{"formula": "NaUTaO₆", "sg": "Pnma, no. 62", "xc": "r2SCANh", "theoretical E_g^dir [eV]": 3.05, "theoretical E_g (with SOC) [eV]": 2.82, "density ρ [g/cm3]": 5.82, "decomposition energy (negative if stable) [meV/atom]": 99}
{"formula": "YAuF₆", "sg": "Cmme, no. 67", "xc": "r2SCAN", "theoretical E_g^dir [eV]": 2.85}
{"formula": "AlO(NO₃)", "sg": "Pnma, no. 62", "xc": "HSE06", "theoretical E_g^dir [eV]": 5.07}
{"formula": "CuPdO2", "sg": "Pmna", "xc": "r2SCAN+U+rVV10", "theoretical E_g^dir [eV]": 1.55}
{"formula": "AlBrF₄", "sg": "P2₁/c, no. 14", "xc": "HSE06", "theoretical E_g^dir [eV]": 4.13}
{"formula": "Ca2RuTcO6", "sg": "P21/c", "xc": "HSE06", "theoretical E_g^dir [eV]": 1.46}
{"formula": "BiSbSe4", "sg": "C2/m", "xc": "r2SCAN+rVV10", "theoretical E_g^dir [eV]": 0.41}
{"formula": "AcS2", "sg": "Pnma", "xc": "HSE06", "theoretical E_g^dir [eV]": 2.30}